Calculated properties

1. Nb2B2C (R-3m): r2SCAN Fermi-surface variation of the superconducting energy gap Δ calculated with r2SCAN 28 %, coherence length ξ of the defect-free superconductor calculated with the r2SCAN functional 14 nm, r2SCAN London penetration depth λ_L in the clean limit 54 nm, r2SCAN product λ⟨ω²⟩ of EPC constant and mean square phonon frequency 1906 meV², α²F-weighted log-average phonon energy from r2SCAN 29.7 meV, B_c(0 K) 324 mT